Simulation summary

## CoF₃ (R3̄c, no. 167)
PBE results
a: 5.075 Å
length of lattice vector c: 13.17 Å
density ρ: 3.931 g/cc
mean distance to the closest neighbouring atom: 1.912 Å
shortest Co–X distance (X any atom): 1.912 Å
experiment: a = 5.071, c = 13.29 Å, density 3.88 g/cm³ (hexagonal)

## CoPdNi₂Si₈ (Cm, no. 8), -1.6% (001) biaxial strain
r2SCAN results
a: 12.57 Å
b lattice parameter: 3.765 Å
length of lattice vector c: 6.802 Å
density ρ: 5.286 g/cc
mean distance to the closest neighbouring atom: 2.306 Å
minimum first-shell coordination distance d_min of Pd: 2.435 Å